Within DFT (r2SCAN), HfNb2Zn [P4/mmm] is found to have a states at the Fermi level of 0.73 per eV per atom. Within DFT (r2SCAN), Pd7SnGe2 [I4/mmm] is found to have a states at the Fermi level of 0.30 per eV per atom. InGa9Sn2 [P4/mmm] was studied in DFT (r2SCAN), where its states at the Fermi level equals 0.36 per eV per atom. Within DFT (r2SCAN), Mn2IrGa [P4/mmm] is found to have a states at the Fermi level of 0.50 per eV per atom. Within DFT (r2SCAN), SrScPt2 [P4/mmm] is found to have a states at the Fermi level of 0.51 per eV per atom. Within DFT (r2SCAN), V2Rh [C2/m] is found to have a states at the Fermi level of 0.81 per eV per atom. Within DFT (r2SCAN), BaSc2Sn2O [P4/mmm] is found to have a states at the Fermi level of 0.31 per eV per atom. Ta2V2C3 [C2/m] was studied in DFT (r2SCAN), where its states at the Fermi level equals 0.50 per eV per atom. Na2Cu2ZrSe4 [C2/m] was studied in DFT (r2SCAN), where its states at the Fermi level equals 0.052 per eV per atom. BaYPd2As2 [P-3m1] was studied in DFT (r2SCAN), where its states at the Fermi level equals 0.23 per eV per atom. Mg5ZrAg6 [Immm] was studied in DFT (r2SCAN), where its states at the Fermi level equals 0.41 per eV per atom. Within DFT (r2SCAN), Zr12ZnIn3 [P4/mmm] is found to have a states at the Fermi level of 0.86 per eV per atom. TiMo5 [C2/m] was studied in DFT (r2SCAN), where its states at the Fermi level equals 0.53 per eV per atom. ScCuB [Cmcm] was studied in DFT (r2SCAN), where its states at the Fermi level equals 0.31 per eV per atom. Within DFT (r2SCAN), Ca3Ir2Zn9 [Immm] is found to have a states at the Fermi level of 0.43 per eV per atom. Within DFT (r2SCAN), WAlSi [I4mm] is found to have a states at the Fermi level of 0.47 per eV per atom.